First-principles data

| Formula | System | Method | Remark | Harmonic vibrational frequency (intensity-weighted average) [1/cm] |
|---|---|---|---|---|
| a-SiO2 terminated by OH at an areal density of 4.1 nm⁻² | band of the Si-O stretch of OH bonded to Si (mixed with the motion of the slab's own bonds; the lower in wavenumber of 2 such; 4 modes per cell) at the reacting site before the step O-H* + SiMe3(NMe2) → O-SiMe2(NMe2)* + CH4, slab model with a cell area of 1.5 nm² | rev-vdW-DF2 | such values missed their lab check in r2SCAN+rVV10; one small patch, and a learned potential made the glass | 935 |